Simulation summary

We ran DFT (r2SCAN) on La3MgAg4 (space group P4/mmm) and found that its DOS at EF is 0.81 per eV per atom.
When AlMg₃La₂ (space group #166) is calculated with DFT (r2SCAN), the DOS at EF is 0.66 per eV per atom.
We ran DFT (r2SCAN) on ZnPdLaCa (space group #216) and found that its DOS at EF is 0.70 per eV per atom.
We ran DFT (r2SCAN) on Ni₂CeAs₂ (space group #139) and found that its DOS at EF is 0.39 per eV per atom.
When Y3NiGe3 (space group C2/m) is calculated with DFT (r2SCAN), the DOS at EF is 0.50 per eV per atom.
We ran DFT (r2SCAN) on Zn₃Ho (space group #62) and found that its DOS at EF is 0.41 per eV per atom.
When PdCo₂Y₅ (space group #140) is calculated with DFT (r2SCAN), the DOS at EF is 0.79 per eV per atom.
We ran DFT (r2SCAN) on Rh₉Y₂Ca (space group #166) and found that its DOS at EF is 0.98 per eV per atom.